Computed values

A neutral H interstitial in Ta2WMoP4 in P-6m2 (32-atom cell, from the pure elements) was studied in r2SCAN, where its ΔE_f equals 0.17 eV.

Within r2SCAN+D3(BJ)-ATM, neutral interstitial Ga in Y6GaBi2 in P-62m (27-atom cell, from the pure elements) is found to have a ΔE_f of -0.37 eV.

Within LDA, neutral H in an interstitial position in GeSi4C2 in Cm (42-atom cell, from the pure elements) (remark: doubtful: it includes the strain energy of another functional's geometry) is found to have a ΔE_f of 0.21 eV.

Within r2SCAN, a neutral O vacancy (2-fold site) in BaCaTa2O6 in P4/mmm (30-atom cell, from the pure elements) (remark: doubtful: a label or description may not fit the structure that was computed) is found to have a ΔE_f of 5.36 eV.

Within rVV10, neutral interstitial Pd in SrPd4Si2 in P42/mnm (28-atom cell, from the pure elements) (remark: doubtful: it includes the strain energy of another functional's geometry) is found to have a ΔE_f of 3.05 eV.

Within LDA, a neutral Ag antisite on the Cu site in AgCu4Sn in F-43m (24-atom cell, from the pure elements) (remark: doubtful: it includes the strain energy of another functional's geometry) is found to have a ΔE_f of 0.18 eV.

A neutral Pt vacancy (site 5 of 5) in WPt14Pd in P4/mmm (32-atom cell, from the pure elements) was studied in PET-OMat-S (machine-learned potential), where its ΔE_f equals 1.09 eV.

Within r2SCAN, a neutral N interstitial in Ni6In2N in P4/mmm (36-atom cell, from the pure elements) is found to have a ΔE_f of 2.39 eV.